Task: estimate the r2SCAN on r2SCAN+rVV10 geometries result for 2H-WS2 (P63/mmc) with Ta on 3.12% of the W sites (5.7×10²⁰ cm⁻³) (bulk layered crystal, periodic array of neutral dopants, at the undoped r2SCAN+rVV10 lattice, no spin-orbit coupling) (remark: not checked against measurements).
Answer: Fermi level below the valence band edge (undoped host with as many holes in rigid bands) 0.357 eV and density of states at the Fermi level (undoped host with as many holes in rigid bands) 2.6e+21 per eV per cm³

Q: What does LAK on r2SCAN geometries give for B-substituted 4H-SiC (P63mc, 2.08% of Si atoms replaced, dopant density 1.0×10²¹ cm⁻³) (neutral dopant in a periodic supercell, hexagonal site with 4 C neighbors, undoped r2SCAN lattice parameters, 3m site symmetry, without SOC) (remark: not checked against measurements; another form is close in energy, and other methods may prefer it)?
A: The Fermi level below the valence band edge (undoped host with as many holes in rigid bands) is 0.165 eV and the density of states at the Fermi level (undoped host with as many holes in rigid bands) is 9.2e+21 per eV per cm³.

Task: estimate the LAK on r2SCAN geometries result for Ga-doped Si₃Ge (P-4m2, 1.04% of Si sites substituted, 3.8×10²⁰ cm⁻³) (ordered alloy, periodic array of neutral dopants, site beside 2 Si and 2 Ge, at the undoped r2SCAN lattice, site symmetry mm2, no spin-orbit coupling) (remark: not checked against measurements; another form is close in energy, and other methods may prefer it).
Answer: Fermi level below the valence band edge (undoped host with as many holes in jellium) 0.182 eV

Q: What does LAK on r2SCAN+rVV10 geometries give for 2H-phase WSe₂ (P63/mmc) with 4.17% Ta-for-W substitution (dopant concentration 6.7×10²⁰ cm⁻³) (non-SOC calculation, bulk layered phase, ordered array of charge-neutral dopants, undoped lattice constants from r2SCAN+rVV10) (remark: not checked against measurements; the sampled k-points may miss some valleys)?
A: The Fermi level below the valence band edge is 0.268 eV and the Fermi level below the conduction band edge is 1.427 eV.